First-principles data

- La3NPBi (P21/m, #11): PET-OMat-S (machine-learned potential) bulk modulus B 43 GPa
- IrIn2 (Fm-3m): PET-OMat-S (machine-learned potential) bulk modulus B 101 GPa
- CaMgAu4In2 (R-3m): PET-OMat-S (machine-learned potential) bulk modulus B 61 GPa
- Pd6Au5Ag (P2/m, #10): PET-MAD-S 1.6 (machine-learned potential) bulk modulus B 138 GPa
- Ag6Cu (Immm, #71): EAM (force field) bulk modulus B 111 GPa
- Fe3PtNi4 (Cmmm): MACE-MPA-0 (machine-learned potential) bulk modulus B 196 GPa
- Bi2VSbO8 (I-4, #82): DFT-r2SCAN bulk modulus B 135 GPa
- Fe4Co3PtNi2 (P4mm, #99): EAM (force field) bulk modulus B 182 GPa
- BaTiP2O8 (P-3, #147): SevenNet-l3i5 (machine-learned potential) bulk modulus B 41 GPa
- HfWN (P3m1, #156): DFT-PBEsol bulk modulus B 262 GPa
- Hf6VCN6 (I4/mmm, #139): PET-OMAD-S (machine-learned potential) bulk modulus B 253 GPa
- Ag2In2Sn (P4/mbm, #127): MACE-MPA-0 (machine-learned potential) bulk modulus B 48 GPa
- Sr2Pd3P3 (Immm, #71): PET-OMat-S (machine-learned potential) bulk modulus B 90 GPa
- LaIrPd (Imma, #74): PET-OMAD-S (machine-learned potential) bulk modulus B 141 GPa
- FeAlGe (P4/nmm, #129): PET-OMat-S (machine-learned potential) bulk modulus B 128 GPa
- MnRh2Al3 (P4/mmm): DFT-r2SCAN (remark: doubtful) bulk modulus B 153 GPa
- LuSbI6 (C2, #5): MACE-MPA-0+D3(BJ) (machine-learned potential) bulk modulus B 10 GPa
- Fe4CoPdNi2 (I4mm, #107): DFT-r2SCAN bulk modulus B 181 GPa
- AgAu3Hg4SeS3 (P1, #1): PET-MAD-S 1.6 (machine-learned potential) bulk modulus B 29 GPa
- Nb4InC2P (P-6m2, #187): SevenNet-0 (machine-learned potential) bulk modulus B 173 GPa
- MnFe2CuTe4 (P-42m): MACE-MPA-0 (machine-learned potential) (remark: not the ground state; doubtful: it relaxed to a cell whose proportions differ from the given one's by over 8%) bulk modulus B 17 GPa
- HfZnGa2 (P4/mmm): DFT-PBEsol bulk modulus B 118 GPa
- Ag2AlGaTe4 (Pc): PET-OMat-S (machine-learned potential) bulk modulus B 37 GPa
- K2Na2HgAs2 (R-3m, #166): DFT-PBEsol bulk modulus B 18 GPa